La3Cu3Ag (C2/m); r²SCAN; orbital-resolved DOS at E_F for La 5d (eV⁻¹ per La atom) 1.21; orbital-resolved DOS at E_F for La 4f (eV⁻¹ per La atom) 0.11; orbital-resolved DOS at E_F for Cu 3d (eV⁻¹ per Cu atom) 0.073; orbital-resolved DOS at E_F for Ag 4d (eV⁻¹ per Ag atom) 0.042